According to HSE06 on r2SCAN geometries, an O atom (bonded to 1 In, 1 Ga and 1 Zn at 1.81 to 2.09 Å) in melt-quenched amorphous InGaZnO4 (quench rate 3 K/ps) (melt-quench model no. 1, without defects) (remark: such values missed their lab check; a learned potential made the glass) has a quadrupole coupling C_Q of ¹⁷O of 5.25 MHz.